Computed values

The N-Mg pair (N_{O}–Mg_{Hf}) in monoclinic HfO₂ in P2₁/c, no. 14 (charge 0, spin 1/2, on the O site with 3 Hf at a mean 2.08 Å, about C1 symmetry, nucleus: Hf with 6 O at 2.04 to 2.27 Å and 1 N at 2.24 Å, 2.24 Å from the atom with the most spin) was studied in DD-PBE0 on HSE06 geometries (remark: the isotropic part lacks core polarization), where its A_iso(¹⁷⁷Hf) equals -22.4 MHz and its ¹⁷⁷Hf anisotropic hyperfine parameter b (A∥ = a + 2b) equals -0.82 MHz.